DFT results

crystal; space group; case; functional; remark; surface energy [J/m²]
hexagonal NaTaS2; P63/mmc; (0001) surface; r2SCAN; may be polar; 1.09
monoclinic Co2Mn7N9; C2/m; (310) surface; r2SCAN; -; 0.99
monoclinic Zr2CuGa3; Cm; (31-2) surface; r2SCAN; -; 1.67
orthorhombic ordered Na0.5Li1.5BeF4; Ima2; (100) surface; r2SCAN; -; 0.37
PbHgSe2; P3m1; (11-20) surface; r2SCAN+rVV10; -; 0.37
NaLiMo2O2Br2F8; P-1; (10-2) surface; r2SCAN+rVV10; -; 0.20
Cu2Ta4O11; R-3c; (01-12) surface; r2SCAN+U; -; 0.83
tetragonal Ta2WSi6; I4/mmm; (001) surface; r2SCAN+rVV10; -; 2.49
tetragonal ordered BeIn0.5Ga1.5SnAs4; P-4; (111) surface; r2SCAN; may be polar; 0.87
monoclinic PbSn3O8; P2; (120) surface; r2SCAN+rVV10; -; 1.69
monoclinic As2O2S; Pc; (100) surface; r2SCAN+rVV10; -; 0.11
monoclinic Nd3MoCr2B12; C2/m; (22-3) surface; r2SCAN; -; 2.34
rhombohedral Ca2Cu3Zn8Al6; R-3m; (10-11) surface; r2SCAN; -; 1.09
tetragonal FeGa2Al; P-421m; (100) surface, no spin; r2SCAN; -; 1.86
monoclinic Ta4CN; C2/m; (100) surface; r2SCAN; -; 3.08
tetragonal Mg5In2Ga; I4/mcm; (001) surface; r2SCAN; -; 0.59
trigonal LiNiGa; P-3m1; (01-12) surface, no spin; r2SCAN; -; 1.15
orthorhombic Fe2Pd; Immm; (110) surface; r2SCAN; -; 1.91
tetragonal ordered BeSn0.5Ge0.5P2; I-4; (114) surface; r2SCAN; may be polar; 1.15
orthorhombic NaPb2LaSe4; Imma; (011) surface; r2SCAN; -; 0.31
tetragonal LiCuAl4; I4/mmm; (001) surface; r2SCAN; -; 1.00
orthorhombic MgGa4Se7; Imm2; (110) surface; r2SCAN; perhaps lowered by a distortion; 0.43
cubic Fe3Rh; Fm-3m; (331) surface; r2SCAN; -; 2.53
monoclinic U2V2C3; C2/m; (201) surface; r2SCAN; -; 2.10
Nb3CN; Fddd; (013) surface; r2SCAN; -; 1.98
LaAl2Si2; P-3m1; (01-12) surface; r2SCAN; -; 0.89
BeI2; Ibam; (010) surface; r2SCAN+rVV10; -; 0.10
vaesite (NiS2); -; (100) surface; r2SCAN; -; 0.53
orthorhombic Ba4InO; Cmcm; (130) surface; r2SCAN+rVV10; perhaps lowered by a distortion; 0.49
TaAlSi; Cmcm; (101) surface; r2SCAN; -; 1.79
cubic Cs2RbFeF6; Fm-3m; (210) surface; r2SCAN+U; -; 0.41
orthorhombic Zr6Re2Os; Cmcm; (001) surface; r2SCAN; -; 1.97